Calculated properties

crystal, symmetry, system, theory, remark, result
anatase TiO2 with 1 Sb for Ti and 1 N for O in 16 formula units, -, "lowest arrangement found, stress-free", DFT-PBEsol, the same calculation in r2SCAN+rVV10 missed its lab check; these methods wrongly put other TiO2 phases below rutile, relative energy (rutile = 0) -47.4 meV per formula unit
romarchite (SnO), -, yttrium incorporated on the tin sublattice (Y_Sn), DD-RSH-CAM + a hydrogenic model with r2SCAN's band mass, an unsure finite-size correction; the host's gap may be too wide; this method missed its lab check, charge-state transition level (0/+) referenced to the VBM 0.55 eV
single platinum adatom on tantalum (110) subjected to 1.5% in-plane biaxial compression, -, -, DFT-PBEsol, not checked against measurements, lowest-barrier direction's hop activation energy 0.649 eV
Si4O5N2/Si(001), -, "Si atom (bonded to 1 F at 1.60 Å and 3 Si at 2.32 to 2.34 Å; bonded to the added F; 1.1 Å into the Si from the interface) at a Si dangling bond (backed by three Si, a model of the Pb1 centre) with added F (charge 0; 0.4 Å into the Si from the interface) in a stack", DFT-HSE06, one small model of the interface, ground-state intrinsic atomic orbital (IAO) charge on the silicon atom 0.54 e
ordered Hf0.5Zr0.5O2, Pc, "aluminum incorporated on the hafnium sublattice (Al_Hf), net spin 2 μB at charge +1 and 1 μB at charge 0", DD-r2SCAN + one-dimensional multiphonon theory with HSE06 coupling, "the same atoms are lower as another defect; the host also self-traps holes; from an extrapolated curve; such values missed their lab check badly, and real capture can be far faster", direct MPE hole capture cross section at 300 K (initial charge 0) 3.9e-15 cm²
OH adsorbed on α-quartz SiO2(10-10) with 7.6 vicinal silanols per nm², -, "coverage 0.76 per nm², intact", r2SCAN+rVV10, this method missed its lab check, "electronic adsorption energy ΔE_ads, exothermic negative -0.52 eV"
a-In–Ga–Zn–O with cation ratio In:Ga:Zn = 2:1:2, -, "Zn atom (bonded to 4 O at 1.90 to 2.10 Å), defect-free, quenched sample 5", r2SCAN with semicore states, such values missed their lab check; a learned potential made the glass, zinc-67 quadrupolar coupling C_Q 21.8 MHz
BN, F-43m, "magnesium–hydrogen defect pair (Mg_B–H_i), charge -2, Cs symmetry, local vibrational mode: the 3rd highest of 3, a bend or wag of H across its bond to B", RPBE at r2SCAN's lattice, -, harmonic vibrational frequency 1740 cm^-1
a-In–Ga–Zn–O with cation ratio In:Ga:Zn = 10:1:1, -, "O atom (bonded to 3 In and 1 Zn; 2.47 Å from the defect) at an O vacancy with one H 3.6 Å away (charge -1; as H on metal; the missing O was bonded to 3 In and 1 Zn; the metals nearest to the vacant site are In at 1.7 Å, In at 2.0 Å, In at 2.3 Å, In at 3.5 Å and In at 3.9 Å)", HSE06 on r2SCAN geometries, "such values missed their lab check; a learned potential made the glass; it may ionize in a larger cell; metals trap two of the electrons, and in HSE06 such forms are almost never as stable as charge +1", NQCC C_Q for ¹⁷O 3.16 MHz
O vacancy with added H near the amorphous La2O3/amorphous SiO2 interface, -, 0.3 Å into the amorphous SiO2 from interface 1, DFT-r2SCAN, one site in one model; shallow levels aren't counted; the passivant doesn't stay bonded at the defect; includes a wider rearrangement of the stack; its depth differs with its charge, stable charge state at the VBM of amorphous La2O3 3 e; stable charge state at the CBM of amorphous La2O3 -1 e
amorphous form of Ga2O3, -, "Ga atom (neighbours O at 1.86, 1.88, 1.88 and 1.90 Å; nearest metal Ga at 2.89 Å; 4.12 Å from the defect) at an O vacancy with one H 2.1 Å away (charge 0; as H on metal; the missing O was bonded to 2 Ga; the metals nearest to the vacant site are Ga at 1.2 Å, Ga at 2.2 Å, Ga at 3.2 Å, Ga at 3.5 Å and Ga at 3.5 Å)", LAK on r2SCAN geometries, not checked against measurements; a learned potential made the glass; the isotropic part lacks core polarization; this form is never the stable one in HSE06, Fermi contact term of the ⁶⁹Ga nucleus 89.0 MHz; smallest-magnitude ⁶⁹Ga A-tensor principal value 86.0 MHz; principal ⁶⁹Ga hyperfine coupling constant of intermediate magnitude 86.0 MHz; ⁶⁹Ga hyperfine principal value (largest in magnitude) 95.0 MHz
a-In–Ga–Zn–O with cation ratio In:Ga:Zn = 2:1:1, -, "O atom (bonded to 1 In, 1 Ga and 1 Zn; 3.88 Å from the defect) at interstitial H (charge +1; as a hydroxyl; nearest metals Ga at 2.4 Å, Ga at 2.6 Å, Ga at 2.8 Å, In at 3.1 Å and Zn at 3.1 Å)", LAK on r2SCAN geometries, such values missed their lab check; a learned potential made the glass, NQCC C_Q for ¹⁷O 4.52 MHz